DFT results

crystal; system; functional; remark; result
HCOOH* → COOH* + H* on Ir(111) at a MeCp precoverage of 1.9 nm⁻²; cell cross-section 1.61 nm^2; RPBE//rev-vdW-DF2; not checked against measurements; reaction energy (each species adsorbed separately) -0.62 eV
CH3CCHCCH2(ads) → CH3CCHCCH(ads) + H(ads) on Al-terminated NiAl(100); -; optB88-vdW//rev-vdW-DF2; not checked against measurements; reaction energy (each species adsorbed separately) -0.01 eV
Ru(10-10) with a terrace Cl coverage of 6.5 nm⁻²; etch step *RuOCl + *Cl → RuOCl2(g) (the Ru is an adatom, and takes Cl from the terrace), 0.92 nm^2 surface supercell; rev-vdW-DF2//r2SCAN+rVV10; "not checked against measurements; its electronic state is in doubt; r2SCAN+rVV10's magnetism here may be an artefact"; "reaction energy (to the adsorbed products, before desorption) 0.35 eV; reaction energy (to the adsorbed product in its lowest form found) 0.22 eV"